Computed values

## a shorted capacitor of polar (Pca21) Hf0.5Zr0.5O2 (001) between Ta-ended TaN(111) electrodes, 8 cation planes thick, ordered alloy, rock-salt TaN strained to fit the film, abrupt single-domain model, polarization counted from cubic fluorite, with 1/2 O removed and 1/2 N added for each outermost cation at its top interface, polarized away from the top interface
r²SCAN+rVV10 results
remark: not checked against measurements; an electrode reconstructed
out-of-plane polarization in the film's middle as a share of the bulk's: 108 %